Calculated properties

According to PBEsol, HfO2 in the polar orthorhombic phase (space group Pca2_1, No. 29) with uncompensated V_O on 1.56% of O sites (Hf32O63 supercell, cell shape and volume relaxed to zero stress) (remark: not checked against measurements) has a lattice parameter a of 5.227 Å, a unit-cell parameter b of 5.017 Å and a c-axis lattice parameter of 5.033 Å.